Simulation summary

compound & system & theory & remark & C_Q (e²qQ/h) of ¹⁷O [MHz] \\
\hline
amorphous InGaZnO4 & O atom (bonded to 1 Ga and 3 Zn at 1.84 to 2.27 Å), defect-free, quenched sample 7 & r2SCAN with semicore states & such values missed their lab check; a learned potential made the glass & 2.16 \\